Computed values

[AFQMC] CaTe (space group F-43m): B0 = 29 GPa; vs expt.: CaTe (rocksalt, Fm-3m): bulk modulus 41.8 GPa
[TM] BaMgGa3 (space group I-4m2) (remark: doubtful: the cell isn't fully relaxed): V/N = 22.8 A^3/atom
[DFT (PBEsol)] Na2Li2HfO4 (space group C2/m): V/N = 11.9 A^3/atom
[SevenNet-l3i5 (machine-learned potential)] Al2NiPtTi2 (space group P-6m2): lowest q = 0 optical phonon frequency ν_opt (minus sign if imaginary) = 62.05 cm^-1
[HSE06 hybrid DFT] AlGa2Hf (space group I4/mmm), constrained to the TaGa2Al lattice: calculated band-gap energy = 0.00 eV
[DFT-LDA] Ge2La2Se (space group R-3m): density of states within about 0.2 eV of the Fermi energy = 0.383 states/eV per atom
[GFN1-xTB (tight binding)] Be3HgTe4 (space group P-43m), under biaxial strain of +3% in the (110) plane: E(ε) − E(0) = 20.71 meV per atom, average in-plane stress (tensile positive) = 4.492 GPa
[DFT (PBEsol)] RbSbTe2 (space group R3m) (remark: doubtful): static dielectric constant κ = 34.3